Formula  Case  Theory  Average Bader charge of Er [e]  Average Bader charge of Hf [e]  Average Bader charge of Zr [e]  Average Bader charge of O [e]
polar Pca2₁ phase of Hf0.5Zr0.5O2 with 6.25 cat.% Er and compensating vacancies on 1.56% of O sites  on a (111) polar-phase template at 0% epitaxial strain, in its own energetically favored orientation, one Hf15Zr15Er2O63 quasirandom configuration  r2SCAN+rVV10  2.20  2.73  2.69  -1.36